Simulation summary

| Compound | Space group | System | Functional | Remark | E_surf [J m-2] |
|---|---|---|---|---|---|
| (11-20) rhombohedral Li3CuCl4 surface | R3m | 3.8 Å thick | GGA-PBEsol | - | 0.2 |
| (11-20) rhombohedral Cd4ZnS4Se surface | R3m | 8.2 Å thick | r2SCAN+D4 | - | 0.5 |
| (11-20) rhombohedral CaHgI2 surface | R-3m | 6.6 Å thick | r2SCAN+SOC | doubtful: it includes the strain energy of another functional's geometry | 0.2 |
| (010) triclinic InGaB2As4 surface | P1 | 3.7 Å thick | r²SCAN | - | 0.5 |